Computed values

At the HSE06 + SOC level, Hg2BeTe3 (Cmc21) shows an undoped electrical conductivity over relaxation time at 600 K of 0.00024 ×10¹⁸ per Ω m s and an undoped electrical conductivity over relaxation time at 900 K of 0.0094 ×10¹⁸ per Ω m s.
According to r2SCAN + SOC, tetragonal zirconium oxysulfide (P4/nmm) has an undoped electrical conductivity over relaxation time at 600 K of 5.5e-05 ×10¹⁸ per Ω m s and an undoped electrical conductivity over relaxation time at 900 K of 0.0044 ×10¹⁸ per Ω m s.